As₆Ga₅In (R3, No. 146)
functional: SevenNet-0 (machine-learned potential)
V/N: 24.7 Å³ per atom

Ag₂H₂Pt (Immm, No. 71)
functional: GGA-PBEsol
V/N: 11.4 Å³ per atom

perovskite CdCsF₃, +2% biaxial strain in the (001) plane
functional: GGA-PBEsol
theoretical density: 5.521 g/cm3
average nearest-neighbor distance: 2.422 Å
minimum distance from Cs to its nearest neighbors: 3.163 Å
maximum distance from Cs to its first-shell neighbors: 3.215 Å
εzz (z normal to the (001) plane): -1.305 %
experimental value: unstrained CdCsF3 (perovskite (cubic), Pm-3m): density = 5.639 g/cm³ (298 K, X-ray)

CCaNi₃ (Pm-3m, No. 221)
functional: r2SCAN+rVV10
magnetic moment: 0.36 μB/atom

ordered WS₁.₂₅Se₀.₇₅ (Cm, No. 8), Cm order with 40% unlike pairs
functional: PET-MAD-S 1.6+D3(BJ) (machine-learned potential)
V/N: 18.9 Å³ per atom

ordered Ge₀.₆₂₅Si₀.₃₇₅ (P3m1, No. 156), at 2 GPa
functional: GW (G0W0 from PBEsol)
computed minimum direct energy gap: 0.985 eV

Cu₂InO₄Sc (C2/m, No. 12)
functional: GGA-PBEsol
V/N: 13.2 Å³ per atom

Bi3SbS6 (R-3m)
functional: MACE-MPA-0+D3(BJ) (machine-learned potential)
bulk modulus K: 31 GPa

Sn4SeTe3 (P4/mmm), -4.5% biaxial strain in the (001) plane
functional: GGA-PBEsol
V/N: 27.4 Å³ per atom

ordered Sn₀.₅Ge₀.₅O (P4/nmm, No. 129), +1.5% biaxial strain in the (001) plane, other dimensions held
functional: HSE06@PBE
computed VBM–CBM gap: 1.96 eV

B₃Pb₃Sc (R3m, No. 160)
functional: TPSS
electronic density of states near the Fermi level (within about 0.2 eV): 0.604 states/eV per atom

BaSrTa2O6 (Amm2)
functional: r²SCAN
remark: doubtful: it includes the strain energy of another functional's geometry
E_form: -2.96 eV atom⁻¹

ClTeY (P6₃mc, No. 186), on the lattice of BiTeCl
functional: GW (G0W0 from PBEsol)
computed VBM–CBM gap: 2.65 eV

AgCo₂Cu₂ (R-3m, No. 166)
functional: GGA-PBE
V/N: 12.8 Å³ per atom

HfZrO4 (P-4m2), -1.5% biaxial strain in the (001) plane
functional: LDA
energy difference ΔE with respect to the unstrained lattice: 9.630 meV/atom
average in-plane normal stress (+ tensile, − compressive): -9.846 GPa

TiGe3O8 (C2/m)
functional: MACE-MPA-0 (machine-learned potential)
V/N: 9.9 Å³ per atom

ordered In₀.₅GaAl₀.₅O₃ (Cm, No. 8), +0.75% biaxial strain in the (010) plane
functional: GGA-PBEsol
energy difference ΔE with respect to the unstrained lattice: 1.063 meV/atom
average in-plane normal stress (+ tensile, − compressive): 2.376 GPa

ordered Sn₀.₅Ge₀.₅ (P3m1, No. 156)
functional: PET-OMAD-S (machine-learned potential)
V/N: 28.6 Å³ per atom

Pb₆S₃Se₂Te (P2/m, No. 10), -1% uniaxial strain along [100]
functional: PET-OMat-S (machine-learned potential)
energy difference ΔE with respect to the unstrained lattice: 0.400 meV/atom
uniaxial stress (tension positive): -0.431 GPa

ordered Hf₀.₇₅Zr₀.₂₅SSe (P3m1, No. 156), +2.4% biaxial strain in the (0001) plane, other dimensions held
functional: HSE06@PBE
computed minimum direct energy gap: 1.646 eV

Zn5Se4Te (I-4m2), -1% biaxial strain in the (100) plane
functional: SevenNet-0 (machine-learned potential)
energy difference ΔE with respect to the unstrained lattice: 1.437 meV/atom
average in-plane normal stress (+ tensile, − compressive): -0.936 GPa

tetragonal rutile O₂Sn, +1.5% shear strain between [100] and [001]
functional: PBE+SOC
energy difference ΔE with respect to the unstrained lattice: 0.747 meV/atom
tangential stress: 1.267 GPa

B₄OsRu (Pmm2, No. 25), +2% biaxial strain in the (001) plane, other dimensions held
functional: GGA-PBEsol
electronic density of states near the Fermi level (within about 0.2 eV): 0.216 states/eV per atom
energy difference ΔE with respect to the unstrained lattice: 15.62 meV/atom
average in-plane normal stress (+ tensile, − compressive): 13.35 GPa

Sb₂SnTe₄, free-standing 2D crystal, -0.8% biaxial strain in its plane
functional: GGA-PBE
lowest q = 0 optical phonon frequency ν_opt (minus sign if imaginary): 30.59 1/cm